crystal; space group; system; theory; theoretical energy gap between occupied and unoccupied states [eV]
Ga6P2As3Sb; P3m1; Si substituting for Ga (site 1 of 6), 1 in 18; PBEsol; 0.000